r²SCAN gives Ca2ZnGa (Pmc21) a V/N of 26.3 Å³/atom.
r2SCAN+U predicts that rock-salt nickel oxide has a density of 6.78 g/cc and a formation energy with respect to competing phases of -93 meV atom⁻¹. In experiments on NiO (Fm-3m), the density is 6.8 g/cm³ (NaCl type, pycnometry).
HSE gives tetragonal CuBe2GaS4 (I-4) a theoretical E_g (direct) of 3.36 eV, a density of 3.54 g/cc and a formation energy with respect to competing phases of 19 meV atom⁻¹.
HSE predicts that orthorhombic Sr2HfO4 (Pbca) has a theoretical E_g (direct) of 5.74 eV.